| formula | symmetry | functional | result |
|---|---|---|---|
| PuBrF₂ | Cmcm | r2SCAN+U | sizes of spin moments (with spin-orbit coupling, Pu) 4.36 μB; net spin moment (with spin-orbit coupling) 4.87 μB per formula unit |
| KNa₄I₅ | Immm | r2SCAN+rVV10 | mean electron effective mass 0.30 electron masses |
| Ca₂Ru₂Ga₃ | C2/m | DFT (r2SCAN) | width of hyperbolic range 0.00 eV; mean interband ε2 from 800 to 2500 nm 26 |
| KCuRuF₆ | C2 | hybrid DFT (HSE06) | sizes of the largest moments within atomic spheres (Cu) 0.82 μB; sizes of the largest moments within atomic spheres (Ru) 0.64 μB |